DFT results

When Rh on N's site in V2N [P-31m] (the lowest of the inequivalent sites) is calculated with DFT (r2SCAN) (remark: not checked against measurements), the dissolution energy of Rh with bulk Rh and N2 as reference states is 6.21 eV.
We ran DFT (r2SCAN) on Sn_{Rh} in orthorhombic rhodium silicide RhSi [#62] (remark: not checked against measurements) and found that its solution energy of Sn relative to bulk Sn and bulk Rh is 3.43 eV.
When interstitial Li in NbSi2 [P6222] is calculated with PBEsol on r²SCAN geometries (remark: not checked against measurements), the heat of solution of Li from bulk lithium is 2.39 eV.
We ran DFT (r2SCAN) on the V_Ir–He complex in tetragonal iridium oxide IrO2 [#136] (He coordinated by 6 O, vacancy formation energy included, He referenced to He gas and removed Ir to elemental Ir) (remark: not checked against measurements) and found that its heat of solution without zero-point correction is 4.91 eV and its ZPE-corrected solution energy is 5.01 eV.
We ran RPBE on r²SCAN geometries on Re_{Al} in cubic Pt-Al compound PtAl2 [#225] (remark: not checked against measurements) and found that its solution energy of Re relative to bulk Re and bulk Al is 2.71 eV.
When the V_C–S complex in orthorhombic molybdenum carbide Mo2C [#60] (C vacancy creation plus S insertion beside 6 Mo, chemical potentials set by S2 gas and pure carbon) is calculated with RPBE on rescaled r²SCAN geometries (remark: not checked against measurements), the heat of solution without zero-point correction is 1.62 eV and the energy of dissolution (r2SCAN ZPVE included) is 1.67 eV.
We ran PBEsol on rescaled r²SCAN geometries on the V_Zr–C complex in orthorhombic zirconium silicide ZrSi2 [#63] (C coordinated by 3 Si and 1 Zr, vacancy formation energy included, C from CH4 releasing H2, removed Zr referenced to elemental Zr) (remark: not checked against measurements) and found that its heat of solution without zero-point correction is 6.66 eV and its energy of dissolution (r2SCAN ZPVE included) is 6.13 eV.
We ran DFT (r2SCAN) on the V_Si–Ar complex in orthorhombic iridium silicide IrSi [#62] (Ar neighbors: 6 Ir + 2 Si, incl. vacancy formation energy, μ(Ar) from Ar(g), μ(Si) from elemental Si) (remark: not checked against measurements) and found that its heat of solution without zero-point correction is 8.25 eV and its ZPE-corrected solution energy is 8.29 eV.
When an interstitial Be atom in OSG (SiCOH) with two methyl groups per three Si atoms (q = 0, average of the lowest-energy sites of the cells) is calculated with PBEsol on r²SCAN geometries (remark: not checked against measurements; the glass is a bond-switching model), the insertion energy relative to bulk Be is 0.99 eV and the solution energy relative to an isolated Be atom is -2.99 eV.
We ran PBEsol on r²SCAN geometries on lithium interstitial in amorphous Ru50Ti50 (atom relaxed after insertion at the largest voids, unweighted mean over sites) (remark: not checked against measurements; a learned potential made the glass) and found that its insertion energy relative to bulk Li is 0.58 eV.
We ran RPBE on r²SCAN geometries on Cr_{Ti} in tetragonal Ti2CN [#141] (alloy with ordered site occupancies) (remark: not checked against measurements) and found that its solution energy of Cr relative to bulk Cr and bulk Ti is 2.40 eV.
When Cd_{B} in hexagonal zirconium boride ZrB2 [#191] (rich limits from the elemental reference phases or the onset of spontaneous vacancy formation, neglecting secondary compound phases) is calculated with RPBE on r²SCAN geometries (remark: not checked against measurements; may not be converged with the cell's size), the defect formation energy of dissolved Cd, Zr-rich chemical potentials, bulk Cd reference is 4.93 eV and the defect formation energy of dissolved Cd, B-rich chemical potentials, bulk Cd reference is 6.42 eV.
When the V_Si–Ar complex in orthorhombic titanium silicide TiSi2 [#70] (Ar neighbors: 5 Ti + 9 Si, incl. vacancy formation energy, μ(Ar) from Ar(g), μ(Si) from elemental Si) is calculated with DFT (r2SCAN) (remark: not checked against measurements), the heat of solution without zero-point correction is 6.30 eV and the ZPE-corrected solution energy is 6.34 eV.
When Be on Ti's site in TiTaN2 [I41/amd] (an ordered alloy) is calculated with PBEsol on r²SCAN geometries (remark: not checked against measurements), the solution energy of Be relative to bulk Be and bulk Ti is 2.43 eV.
We ran DFT (r2SCAN) on Os_{Rh} in cubic Rh-Al compound RhAl [#221] (remark: not checked against measurements) and found that its solution energy of Os relative to bulk Os and bulk Rh is 0.98 eV.
When an extra Ru atom in amorphous GeSe (charge -1, Fermi level at mid-gap, mean over cells' lowest sites) is calculated with HSE06 on r²SCAN geometries (remark: not checked against measurements; a learned potential made the glass; charge or spin leaves the guest in some cells; an electronic state is unsure), the solution energy relative to an isolated Ru atom is -5.89 eV.
We ran RPBE on r²SCAN geometries on Sn_{C} in cubic hafnium carbide HfC [#225] (remark: not checked against measurements) and found that its Sn impurity formation energy, referenced to bulk Sn and diamond is 6.65 eV.
When gold interstitial in amorphous Ru72B28 (atom relaxed after insertion at the largest voids, unweighted mean over sites) is calculated with PBEsol on r²SCAN geometries (remark: not checked against measurements; a learned potential made the glass), the insertion energy relative to bulk Au is 1.87 eV.
When interstitial Sn in TaC [Fm-3m] is calculated with PBEsol on r²SCAN geometries (remark: not checked against measurements; it pushes an atom of C off its site), the heat of solution of Sn from bulk tin is 12.85 eV.
When Ca on W's site in W2N [I41/amd] is calculated with RPBE on r²SCAN geometries (remark: not checked against measurements; the host's order may not be its lowest), the solution energy of Ca relative to bulk Ca and bulk W is -0.47 eV.
When Ti_{Hf} in hexagonal hafnium boride HfB2 [#191] is calculated with DFT (r2SCAN) (remark: not checked against measurements; may not be converged with the cell's size), the solution energy of Ti relative to bulk Ti and bulk Hf is 0.11 eV.
When La_{Ta} in hexagonal tantalum aluminum carbide Ta2AlC [#194] is calculated with PBEsol on r²SCAN geometries (remark: not checked against measurements), the solution energy of La relative to bulk La and bulk Ta is 3.20 eV.
When one H2 molecule in silicon-rich hydrogenated amorphous silicon nitride (SiN:H) with 13% H (modelled as Si52N56H16) (at one cell's lowest site, centred 2.73 Å from the nearest atom of the undisturbed glass, closest contact H to H 2.65 Å) is calculated with rev-vdW-DF2 on r²SCAN+rVV10 geometries (remark: not checked against measurements; the glass is a bond-switching model), the incorporation energy relative to the isolated gas species (negative if bound) is -0.16 eV.
When Zn_{i} in tetragonal niobium nitride Nb4N3 [#139] is calculated with RPBE on r²SCAN geometries (remark: not checked against measurements), the heat of solution of Zn from bulk zinc is 3.68 eV.